Simulation summary

When zinc-blende Si₀.₅Ge₀.₅(110) [F4̄3m] (slab thickness 21.8 Å, H-passivated) is calculated with rSCAN, the valence band maximum below the vacuum level is 4.63 eV.

When alpha-quartz SiO₂(101̄0) [P3₁21] (10.0 Å thick film) is calculated with DFT (LDA), the valence band maximum below the vacuum level is 8.01 eV. In the lab, SiO2 (amorphous) shows an ionisation energy of 9.4 eV.